First-principles data

According to PBE+D3(BJ), a 2D sheet of ordered MgI1.25Br0.75 (Cm) (1 monolayer) has an EA of 2.68 eV.

At the PBE level, the (010) ordered Ge0.5Sn0.5O2 surface (Cmmm) (film thickness 13.1 Å) shows an EA of 6.41 eV.

At the HSE06@PBE level, the (11-20) ordered Mg0.5Cd0.5S surface (P3m1) (film thickness 12.2 Å) shows an EA of 3.65 eV.

At the vdW-DF-cx level, the (11-20) 3R-AgInO2 surface (film thickness 4.9 Å) shows an EA of 4.42 eV.

At the HSE06@PBE level, a 2D sheet of ordered MoS0.5Se1.5 (P2_1/m) (1 monolayer) (remark: doubtful) shows an EA of 3.24 eV.

According to HSE06@PBE, the (110) LuNaSSe surface (I4_1md) (film thickness 11.9 Å) has an EA of 2.36 eV.

According to r2SCAN+D3(BJ), the (110) zinc-blende AlN surface (film thickness 4.7 Å) has an EA of 3.30 eV. In the lab, AlN (P63mc) shows an electron affinity of 1.9 eV.

At the PBEsol level, the (100) AuPS4 surface (I-4) (film thickness 16.4 Å) shows an EA of 5.17 eV.

According to LDA, the (001) LaYO3 surface (C2/m) (film thickness 22.9 Å) has an EA of 1.74 eV.

At the revPBE level, the (001) CoSbS surface (P2_13) (film thickness 11.7 Å) shows an EA of 4.21 eV.

At the PBEsol level, the (010) Sn2Ge3SeTe4 surface (Cm) (film thickness 4.2 Å) (remark: doubtful: the k-mesh, or the interpolation on it, may be too coarse) shows an EA of 3.96 eV.

At the PBE level, the (11-20) CuInS2 surface (P6_3/mmc) (film thickness 3.9 Å) shows an EA of 3.97 eV. Experimentally, CuInS2 (chalcopyrite, I-42d) has an electron affinity of 4.04 eV.

At the PBEsol level, the (10-11) Ga2Se3 surface (R-3c) (film thickness 8.0 Å) shows an EA of 5.02 eV.

According to r2SCAN, a 2D sheet of ordered Al0.5Ga0.5Cl3 (C2) (2 ML) has an EA of 3.91 eV.

At the PBE+D3(BJ) level, a sheet of Sb2Se2Te (R3m) (1 layer) (remark: doubtful) shows an EA of 4.15 eV.

At the PBE level, the (0001) SrCd2As2 surface (P-3m1) (film thickness 7.3 Å) shows an EA of 4.08 eV.

According to LDA, a sheet of InGaSeTe (R3m) (2 layers) (remark: doubtful) has an EA of 3.92 eV.

At the PBEsol level, the (100) ordered AlP0.5As0.5 surface (Pmn2_1) (film thickness 7.9 Å) shows an EA of 4.42 eV.

According to revPBE+D3(BJ), the (100) surface of Mg3H2Cl4 (I4/mmm) (7.3 Å film) has an EA of 3.13 eV.

According to r2SCAN, the (010) wolframite InTaO4 surface (P2/c) (film thickness 5.8 Å) has an EA of 4.00 eV.

According to PBE0@PBE, the (11-20) ZnSiN2 surface (R3m) (film thickness 9.3 Å) has an EA of 3.61 eV.

At the PBEsol level, the (110) LiSi2N3 surface (Cmc2_1) (film thickness 4.6 Å) shows an EA of 2.00 eV.

According to LDA, a 2D sheet of ScInSe3 (P3m1) (1 monolayer) (remark: doubtful) has an EA of 4.26 eV.

According to PBE, the (11-20) Al2CS surface (R-3m) (film thickness 6.4 Å) has an EA of 4.23 eV.

According to PBE+D3(BJ), a 2D sheet of ordered AlSe0.5S0.5 (R3m) (4 ML) (remark: doubtful) has an EA of 4.06 eV.

According to HSE06@PBE, a thin (11-20)-oriented layer of ordered Cd0.5Zn0.5Te (around 9 Å thick, {110} surface in the parent cubic setting, substitutional S on the outermost Te sites) has an EA of 3.73 eV.

At the PW91 level, the (010) GaAlS3 surface (C2/m) (film thickness 3.6 Å) shows an EA of 3.98 eV.

According to PBE, the (010) ZrSiN2O surface (Cc) (film thickness 8.6 Å) has an EA of 3.50 eV.

At the PBEsol level, a thin (11-20)-oriented layer of CdGeN2 (film thickness ~8 Å, plane indexed on the ordered lattice, Hg replacing the outermost Cd atoms) shows an EA of 5.10 eV.

At the LDA level, the (100) face of stishovite (SiO2) (P4_2/mnm) (film thickness 14.7 Å) shows an EA of 4.31 eV. When SiO2 (phase not stated) is measured, the electron affinity is 0.9 eV.

At the r2SCAN level, a thin (111)-oriented layer of Mg2Sn (~12 Å thick) shows an EA of 3.01 eV.

At the LDA level, the (11-20) InGaAsSb surface (R3m) (film thickness 4.4 Å) shows an EA of 3.85 eV.